| formula | symmetry | case | functional | result |
|---|---|---|---|---|
| zinc-blende GaAs | F-43m | P on Ga's site, charge +2 | DFT-HSE06 | isotropic on-site force constant of P 12.0 eV/Å² |
| 4H-SiC | - | phosphorus in an interstitial position (P_i), 4H polytype, charge state +1 | DFT-r2SCAN | on-site IFC of P (softest axis) 17.7 eV/Å²; P self-force constant in the principal direction of intermediate stiffness 28.2 eV/Å²; P self-force constant along the stiffest principal axis 42.5 eV/Å² |